Calculated properties

formula  space group  system  functional  remark  result
AgScS2  P-3m1  electrons  HSE06 with spin–orbit coupling  -  Seebeck coefficient at 300 K (doping 1e+18 per cm³) -536 μV/K; Seebeck coefficient at 300 K (doping 1e+19 per cm³) -339 μV/K; Seebeck coefficient at 300 K (doping 1e+20 per cm³) -158 μV/K; Seebeck coefficient at 300 K (doping 1e+21 per cm³) -51 μV/K
BaMoO4  P21/m  conduction electrons  r²SCAN with spin–orbit coupling  The electrons are so heavy that they may hop rather than move in bands, which the calculation assumes  Seebeck coefficient at 300 K (doping 1e+18 per cm³) -803 μV/K; Seebeck coefficient at 300 K (doping 1e+19 per cm³) -605 μV/K; Seebeck coefficient at 300 K (doping 1e+20 per cm³) -407 μV/K; Seebeck coefficient at 300 K (doping 1e+21 per cm³) -210 μV/K
Ga3AsS3  Cm  electrons  r²SCAN with spin–orbit coupling  -  Seebeck coefficient at 300 K (doping 1e+18 per cm³) -294 μV/K; Seebeck coefficient at 300 K (doping 1e+19 per cm³) -129 μV/K; Seebeck coefficient at 300 K (doping 1e+20 per cm³) -64 μV/K
La4Bi2O9  P1  p-type carriers  r²SCAN with spin–orbit coupling  -  Seebeck coefficient at 300 K (doping 1e+18 per cm³) 680 μV/K; Seebeck coefficient at 300 K (doping 1e+19 per cm³) 482 μV/K; Seebeck coefficient at 300 K (doping 1e+20 per cm³) 283 μV/K; Seebeck coefficient at 300 K (doping 1e+21 per cm³) 89 μV/K
TlErSe2  R-3m  conduction electrons  HSE06  -  Seebeck coefficient at 300 K (doping 1e+18 per cm³) -596 μV/K; Seebeck coefficient at 300 K (doping 1e+19 per cm³) -398 μV/K; Seebeck coefficient at 300 K (doping 1e+20 per cm³) -204 μV/K; Seebeck coefficient at 300 K (doping 1e+21 per cm³) -65 μV/K
rhombohedral AgTaO3  R3c  conduction electrons  r²SCAN with spin–orbit coupling  -  Seebeck coefficient at 300 K (doping 1e+18 per cm³) -596 μV/K; Seebeck coefficient at 300 K (doping 1e+19 per cm³) -399 μV/K; Seebeck coefficient at 300 K (doping 1e+20 per cm³) -214 μV/K; Seebeck coefficient at 300 K (doping 1e+21 per cm³) -72 μV/K
Na2UTe2O10  C2/m  p-type carriers  r²SCAN with spin–orbit coupling  The holes are so heavy that they may hop rather than move in bands, which the calculation assumes  Seebeck coefficient at 300 K (doping 1e+18 per cm³) 734 μV/K; Seebeck coefficient at 300 K (doping 1e+19 per cm³) 536 μV/K; Seebeck coefficient at 300 K (doping 1e+20 per cm³) 338 μV/K; Seebeck coefficient at 300 K (doping 1e+21 per cm³) 154 μV/K
Cs2NiF6  Fm-3m  conduction electrons  HSE06 with spin–orbit coupling  The electrons are so heavy that they may hop rather than move in bands, which the calculation assumes  Seebeck coefficient at 300 K (doping 1e+18 per cm³) -766 μV/K; Seebeck coefficient at 300 K (doping 1e+19 per cm³) -567 μV/K; Seebeck coefficient at 300 K (doping 1e+20 per cm³) -369 μV/K; Seebeck coefficient at 300 K (doping 1e+21 per cm³) -174 μV/K